DFT results

formula & system & theory & remark & result \\
\hline
Ca-doped polar orthorhombic HfO$_2$ (Pca2₁) with Ca on 6.25% of cation sites and charge-compensating vacancies on 3.12% of O sites & film orientation (111), biaxial strain 0%, one Hf$_{30}$Ca$_2$O$_{62}$ SQS, switching path: uniform, via tetragonal & HSE06 on r2SCAN+rVV10 geometries & the tetragonal structure is distorted & theoretical band-gap energy (at the transition state) 5.38 eV \\
zinc blende ZnO with Sn on 2.08% of the cation sites and compensating vacancies on 2.08% of the cation sites & stress-free, one quasi-random Zn46SnO48 cell & DFT-LDA & the same calculation in HSE06 missed its lab check & theoretical band-gap energy (counting any defect levels) 0.47 eV \\
rutile-structured TiO$_2$ with Ti-site co-substitution of 1 Sc and 1 P per 16-f.u. supercell & most stable configuration found, relaxed to zero stress, Fmm2 symmetry & HSE06 on r2SCAN+rVV10 geometries & not checked against measurements & theoretical band-gap energy 3.32 eV \\
bilayer of GaSe-type GaInS2 (S-In-Ga-S from the bottom) on PtSe2 in AbC AbbA stacking & sites labeled bottom to top, uppercase for anions and lowercase for cations, strained to the same lattice parameter & HSE06 on r2SCAN+rVV10 geometries & not checked against measurements & theoretical band-gap energy 1.93 eV \\
layered hexagonal (held flat) AlN with Zn on 4.17% of the cation sites and O on 4.17% of the anion sites & stress-free, one quasi-random Al46Zn2N46O2 cell & HSE06 on r2SCAN+rVV10 geometries & this method missed its lab check & theoretical band-gap energy (counting any defect levels) 4.56 eV \\
polar orthorhombic HfO$_2$ (space group Pca2_1) with 6.25% of the cations replaced by Y and 6.25% by Nb & film constrained in plane to the (001) net of the polar phase, biaxially strained by 0%, own lowest-energy orientation, alloy modeled by one Hf$_{28}$Y$_2$Nb$_2$O$_{64}$ SQS & HSE06 on r2SCAN+rVV10 geometries & not checked against measurements & theoretical band-gap energy (counting any defect levels) 4.66 eV \\
Ba-doped polar orthorhombic Hf$_{0.5}$Zr$_{0.5}$O$_2$ (Pca2₁) with Ba on 6.25% of cation sites and charge-compensating vacancies on 3.12% of O sites & film constrained in plane to the (111) net of the polar phase, biaxially strained by 0%, own lowest-energy orientation, alloy modeled by one Hf$_{15}$Zr$_{15}$Ba$_2$O$_{62}$ SQS & GGA-PBEsol & not checked against measurements & theoretical band-gap energy (counting any defect levels) 3.72 eV \\
planar-constrained hexagonal h-AlN with 16.7% of the cations replaced by Mg and 16.7% by Ti & wz (0001) in-plane lattice, ε$_∥$ = -1%, 1 SQS, Al$_{32}$Mg$_8$Ti$_8$N$_{48}$ & HSE06 on r2SCAN+rVV10 geometries & this method missed its lab check & theoretical band-gap energy (counting any defect levels) 1.47 eV \\
planar-constrained hexagonal h-AlN doped with Hf on 6.25% of cation sites and charge-balanced by 2.08% cation vacancies & wz (0001) in-plane lattice, ε$_∥$ = +3%, 1 SQS, Al$_{44}$Hf$_3$N$_{48}$ & GGA-PBEsol & the same calculation in HSE06 missed its lab check & theoretical band-gap energy (counting any defect levels) 2.77 eV \\
Ag-doped polar orthorhombic HfO$_2$ (Pca2₁) with Ag on 6.25% of cation sites and charge-compensating vacancies on 4.69% of O sites & σ = 0, single SQS configuration, Hf$_{30}$Ag$_2$O$_{61}$ & r²SCAN & not checked against measurements & theoretical band-gap energy (counting any defect levels) 2.88 eV \\
wz-AlN:Mg,Hf with 16.7% Mg and 16.7% Hf as percentages of all cation sites & (0001) film, 0% biaxial strain, Al$_{32}$Mg$_8$Hf$_8$N$_{48}$ SQS cell, homogeneous polarization switching via the h-BN-like structure & HSE06 on r2SCAN+rVV10 geometries & - & theoretical band-gap energy (at the transition state) 1.92 eV \\
B3-type ZnO with cation-site occupancies of 4.17% Na and 4.17% Y & σ = 0, single SQS configuration, Zn$_{44}$Na$_2$Y$_2$O$_{48}$ & GGA-PBEsol & the same calculation in HSE06 missed its lab check & theoretical band-gap energy (counting any defect levels) 0.49 eV \\